Calculated properties

crystal	symmetry	system	theory	remark	net magnetic moment μ [μB/atom]	observed
B2 MnNi	-	-	DFT-PBEsol	-	2.14	-
Ca4Fe2O8Sr	#139	-	PBE+U	-	0.00	-
Co3Cu3NiZn	#187	at 4 GPa	RPBE	-	0.62	-
Co2AgCu2	R-3m	+2.4% biaxial strain in the (0001) plane, other dimensions held	PW91	-	0.69	-
InO8ScV2	#164	-	DFT-r2SCAN	-	0.00	-
AlCo3O6V	#8	-	DFT-r2SCAN	-	0.00	-
L10 iron palladium	-	spins alternating (100) planes	DFT-PBEsol	-	0.00	FePd (disordered fcc, Fm-3m): saturation moment per atom = 1.5 μB (298 K, atomically disordered)
Al7Co3Ti6	#25	+1.2% shear strain between [100] and [010]	DFT-PBE	-	0.05	-
B2Co6Pb5	#189	-	DFT-PBE	-	0.00	-
GeMn2O4	#227	-	DFT-r2SCAN	not the ground state	1.43	-
S4SnV	#65	on the lattice of NbSnS4	SCAN	-	0.17	-
CoHg6Ti10	#162	-	DFT-PBE	-	0.00	-